## Hf₂AlGe₂ in C2/m, No. 12
SOGGA results
mean atomic volume: 17.2 Å³/atom

## Mg₆SeSTe₄ in C2/m, No. 12
r²SCAN results
hole conductivity effective mass (directional harmonic mean): 0.376 m_e

## ordered ScZn₀.₇₅Mg₀.₂₅ in R-3m, No. 166
r²SCAN results
electronic DOS in a window of about ±0.2 eV centered on the Fermi energy: 0.785 states/eV per atom

## Ni₅AuSn₆ in R-3, No. 148, -2.25% biaxial strain in the (0001) plane
r²SCAN results
remark: without LO-TO splitting
maximum zone-center phonon frequency (no LO-TO splitting): 243 cm-1